Computed values

r2SCAN gives chromium-site titanium (8-fold site) in Cr5BSi3 (P63/mcm) (substituted fraction x = 1/20) (remark: doubtful) a net μ_spin per cell of 18.78 μB. r2SCAN predicts that a neutral P interstitial in In3Ga2Al3P8 (Pm) (32-atom cell) (remark: doubtful) has a net μ_spin per cell of 1 μB and a largest atomic spin magnetic moment of 0.188 μB. r2SCAN gives neutral iodine on the manganese site in Rb2MnI6 (Fm-3m) (36-atom supercell) a net μ_spin per cell of 10 μB and a largest atomic spin magnetic moment of 4.021 μB. AK13 predicts that germanium-site bismuth in Mg2GeO4 (Imma) (12.5% Bi doping) has a net μ_spin per cell of 1 μB and a largest atomic spin magnetic moment of 0.205 μB.